Simulation summary

[GGA-PBEsol] tetragonal BaGe2As2 (space group P4_2mc), shear strain of +1.5% between the [001] and [100] directions: theoretical electronic band gap = 0.00 eV
[WC] tetragonal Sn4Ni8CaSr (space group I422), +2.4% isotropic strain within the (110) plane: theoretical electronic band gap = 0.00 eV
[HSE] cubic CoLiC4O4 (space group P-43m), under 4 GPa: theoretical electronic band gap = 5.54 eV
[LDA] Sc2FeAlC (space group P4/mmm), at 9 GPa: theoretical electronic band gap = 0.00 eV
[HSE12] cubic PtCoMnMg (space group P-43m): theoretical electronic band gap = 0.00 eV
[HISS] orthorhombic NbTi (space group Pmm2) (remark: doubtful: it relaxed to a cell whose proportions differ from the given one's by over 8%): theoretical electronic band gap = 0.00 eV
[HSE] trigonal Cu2Mg2Ba3As4 (space group P-3m1): theoretical electronic band gap = 0.83 eV
[HSE] trigonal Gd2CN2O2 (space group P-3m1): theoretical electronic band gap = 4.94 eV
[AM05] tetragonal FeMoTi6 (space group I4/mmm): theoretical electronic band gap = 0.00 eV
[revM11] tetragonal In8As7Sb (space group I-42m): theoretical electronic band gap = 3.76 eV
[LDA] tetragonal GaNa3I4 (space group I4/mmm), +3% [110] uniaxial strain, lateral dimensions fixed: theoretical electronic band gap = 2.13 eV
[DD-r2SCANH] tetragonal ZnMgS2 (space group P-4m2), -0.75% isotropic strain within the (001) plane: theoretical electronic band gap = 4.59 eV